{"formula": "Ba2CaZn3F12", "sg": "R-3m", "xc": "HSE06 hybrid DFT", "calculated band gap [eV]": 6.80}